First-principles data

With r2SCAN, we obtain for BaZrSnO5 (Pnma) a magnetic moment of 0.00 μ_B/atom.
With r2SCAN+U, we obtain for Cu8GeSi3O16 (C222) a magnetic moment of 0.00 μ_B/atom.
With r2SCAN, we obtain for NbSiTe (P4/nmm) a magnetic moment of 0.00 μ_B/atom.
Calculations on YMoSe3 (C2/m) with r2SCAN+rVV10 yield a magnetic moment of 0.00 μ_B/atom.